Within r2SCAN, an H atom (of a hydroxyl; nearest O at 1.002 and 1.67 Å; its O has Ga at 1.89 Å (which has 5 O), In at 2.27 Å (6 O), Ga at 2.31 Å (5 O)) at interstitial H (charge +1; as a hydroxyl; nearest metals Ga at 2.5 Å, Ga at 2.6 Å, Ga at 2.7 Å, In at 2.8 Å and Zn at 2.8 Å) in amorphous InGaZnO4 (cooled at 270 K/ps) (remark: such values missed their lab check, which had only other elements; a learned potential made the glass) is found to have a ²H quadrupolar coupling constant (C_Q) of 0.188 MHz and a quadrupolar asymmetry parameter η_Q of 0.07.
An H atom (neighbours Ga at 1.55 Å (which has 4 O), Ga at 1.86 Å (3 O); nearest O at 2.42 and 2.55 Å) at an O vacancy holding one H (charge -1; as H on metal; the missing O was bonded to 3 Ga; nearest metals Ga at 1.6 Å, Ga at 1.8 Å, Ga at 2.1 Å, Ga at 3.4 Å and Ga at 3.4 Å) in gallium zinc oxide (amorphous, 5 Ga per 1 Zn) was studied in r2SCAN (remark: such values missed their lab check, which had only other elements; a learned potential made the glass; metals trap two of the electrons, and in HSE06 such forms are almost never as stable as charge +1), where its ²H quadrupolar coupling constant (C_Q) equals 0.106 MHz and its quadrupolar asymmetry parameter η_Q equals 0.02.
Within LAK on r²SCAN geometries, an H atom (neighbours Ga at 1.54 Å (which has 3 O); nearest O at 2.48 and 2.61 Å) at an O vacancy holding one H (charge -1; as H on metal; the missing O was bonded to 1 In and 2 Ga; nearest metals Ga at 1.8 Å, Ga at 1.8 Å, In at 2.1 Å, Ga at 3.6 Å and Ga at 3.6 Å) in non-crystalline In–Ga–Zn oxide with [In]:[Ga]:[Zn] = 2:3:1 (remark: such values missed their lab check, which had only other elements; a learned potential made the glass; it may ionize in a larger cell; metals trap two of the electrons, and in HSE06 such forms are almost never as stable as charge +1) is found to have a ²H quadrupolar coupling constant (C_Q) of 0.084 MHz and a quadrupolar asymmetry parameter η_Q of 0.12.
An H atom (of a hydroxyl; nearest O at 0.999 and 1.67 Å; its O has Ga at 1.87 Å (which has 4 O), Zn at 1.96 Å (4 O)) at interstitial H (charge -1; as a hydroxyl; nearest metals Ga at 2.4 Å, Zn at 2.6 Å, Zn at 2.8 Å, In at 2.9 Å and Ga at 3.0 Å) in non-crystalline In–Ga–Zn oxide with [In]:[Ga]:[Zn] = 4:2:3 was studied in r2SCAN (remark: such values missed their lab check, which had only other elements; a learned potential made the glass; metals trap two of the electrons, and in HSE06 such forms are almost never as stable as charge +1), where its ²H quadrupolar coupling constant (C_Q) equals 0.195 MHz and its quadrupolar asymmetry parameter η_Q equals 0.09.
Within HSE06 on r²SCAN geometries, an H atom (neighbours In at 1.75 Å (which has 5 O); nearest O at 2.51 and 2.52 Å) at interstitial H (charge -1; as H on metal; nearest metals In at 1.8 Å, Ga at 2.2 Å, Ga at 2.7 Å, Zn at 3.1 Å and In at 3.1 Å) in non-crystalline In–Ga–Zn oxide with [In]:[Ga]:[Zn] = 1:2:1 (remark: such values missed their lab check, which had only other elements; a learned potential made the glass; usually not the lowest form at this charge) is found to have a ²H quadrupolar coupling constant (C_Q) of 0.061 MHz and a quadrupolar asymmetry parameter η_Q of 0.06.
Within HSE06 on r²SCAN geometries, an H atom (neighbours Zn at 1.62 Å (which has 3 O), In at 2.13 Å (5 O), In at 2.23 Å (5 O); nearest O at 2.49 and 2.62 Å) at an O vacancy holding one H (charge +1; as H on metal; the missing O was bonded to 3 In and 1 Zn; nearest metals Zn at 1.8 Å, In at 2.1 Å, In at 2.3 Å, In at 2.6 Å and In at 3.4 Å) in indium zinc oxide (amorphous, 2 In per 1 Zn) (remark: such values missed their lab check, which had only other elements; a learned potential made the glass) is found to have a ²H quadrupolar coupling constant (C_Q) of 0.059 MHz and a quadrupolar asymmetry parameter η_Q of 0.47.
Within r2SCAN, an H atom (neighbours Zn at 1.68 Å (which has 4 O), Ga at 1.69 Å (4 O); nearest O at 2.56 and 2.56 Å) at interstitial H (charge -1; as H on metal; nearest metals Zn at 1.7 Å, Ga at 1.7 Å, Ga at 3.1 Å, Ga at 3.4 Å and Zn at 3.5 Å) in amorphous In-Ga-Zn oxide (In:Ga:Zn = 2:2:1) (remark: such values missed their lab check, which had only other elements; a learned potential made the glass; usually not the lowest form at this charge) is found to have a ²H quadrupolar coupling constant (C_Q) of 0.062 MHz and a quadrupolar asymmetry parameter η_Q of 0.53.
Within LAK on r²SCAN geometries, an H atom (neighbours Ga at 1.63 Å (which has 3 O), Zn at 1.72 Å (3 O); nearest O at 2.67 and 2.69 Å) at an O vacancy holding one H (charge +1; as H on metal; the missing O was bonded to 1 In, 1 Ga and 1 Zn; nearest metals Zn at 1.8 Å, Ga at 2.0 Å, In at 2.7 Å, Zn at 3.3 Å and Zn at 3.4 Å) in non-crystalline In–Ga–Zn oxide with [In]:[Ga]:[Zn] = 5:1:6 (remark: such values missed their lab check, which had only other elements; a learned potential made the glass) is found to have a ²H quadrupolar coupling constant (C_Q) of 0.083 MHz and a quadrupolar asymmetry parameter η_Q of 0.23.
Within HSE06 on r²SCAN geometries, an H atom (of a hydroxyl; nearest O at 0.973 and 2.15 Å; its O has In at 2.23 Å (which has 6 O), In at 2.26 Å (6 O), In at 2.29 Å (6 O)) at interstitial H (charge -1; as a hydroxyl; nearest metals In at 2.7 Å, In at 2.9 Å, In at 2.9 Å, In at 3.0 Å and In at 3.2 Å) in non-crystalline In2O3 (remark: such values missed their lab check, which had only other elements; a learned potential made the glass; the structure isn't a minimum in HSE06; it may ionize in a larger cell; metals trap two of the electrons, and in HSE06 such forms are almost never as stable as charge +1; includes a lasting rearrangement of the glass) is found to have a ²H quadrupolar coupling constant (C_Q) of 0.279 MHz and a quadrupolar asymmetry parameter η_Q of 0.03.
An H atom (of a hydroxyl; nearest O at 1.004 and 1.69 Å; its O has Ga at 1.87 Å (which has 4 O), Ga at 1.92 Å (5 O)) at an O vacancy holding two H (charge +2; as one H on metal and a hydroxyl; the missing O was bonded to 2 Ga and 1 Zn; nearest metals Ga at 1.8 Å, Ga at 1.9 Å, Zn at 2.1 Å, Ga at 2.5 Å and Ga at 3.7 Å) in amorphous In-Ga-Zn oxide (In:Ga:Zn = 2:1:1) was studied in r2SCAN (remark: such values missed their lab check, which had only other elements; a learned potential made the glass), where its ²H quadrupolar coupling constant (C_Q) equals 0.187 MHz and its quadrupolar asymmetry parameter η_Q equals 0.09.
Within r2SCAN, an H atom (of a hydroxyl; nearest O at 0.983 and 1.80 Å; its O has Ga at 1.95 Å (which has 5 O), In at 2.37 Å (4 O), In at 2.39 Å (6 O)) at interstitial H (charge -1; as a hydroxyl; nearest metals Ga at 2.5 Å, In at 2.7 Å, Ga at 2.8 Å, In at 3.1 Å and Ga at 3.3 Å) in indium gallium oxide (amorphous, 1 In per 1 Ga) (remark: such values missed their lab check, which had only other elements; a learned potential made the glass; it may ionize in a larger cell; metals trap two of the electrons, and in HSE06 such forms are almost never as stable as charge +1; includes a lasting rearrangement of the glass) is found to have a ²H quadrupolar coupling constant (C_Q) of 0.240 MHz and a quadrupolar asymmetry parameter η_Q of 0.03.
An H atom (neighbours In at 1.81 Å (which has 5 O), Zn at 1.94 Å (3 O); nearest O at 2.42 and 2.63 Å) at an O vacancy holding one H (charge -1; as H on metal; the missing O was bonded to 2 In and 2 Zn; nearest metals Zn at 1.6 Å, In at 1.9 Å, Zn at 2.3 Å, In at 2.8 Å and Zn at 3.5 Å) in non-crystalline In–Ga–Zn oxide with [In]:[Ga]:[Zn] = 1:1:2 was studied in HSE06 on r²SCAN geometries (remark: such values missed their lab check, which had only other elements; a learned potential made the glass; metals trap two of the electrons, and in HSE06 such forms are almost never as stable as charge +1), where its ²H quadrupolar coupling constant (C_Q) equals 0.058 MHz and its quadrupolar asymmetry parameter η_Q equals 0.10.